DFT results

With optB88-vdW//r2SCAN+rVV10, we obtain for the reaction O-[C3H9Si]* + Ru(EtCp)2 → O-Ru(EtCp)* + [C3H9Si]EtCp (Ru(EtCp)2 = bis(ethylcyclopentadienyl)ruthenium) at a full inhibitor layer of (dimethylamino)trimethylsilane (bound by SiMe3(NMe2) + H* → SiC3H9* + C2H7N; 2.0 per nm²) on β-Si₃N₄(0001) surface terminated with 6.0 OH nm⁻² and 6.0 NH nm⁻² (1.50 nm² cell) (remark: not checked against measurements; from a constrained structure, not a true saddle; the slab has a lower form) an apparent barrier (transition state vs. separated reactants) of 4.38 eV and an activation barrier relative to the adsorbed state of 5.23 eV.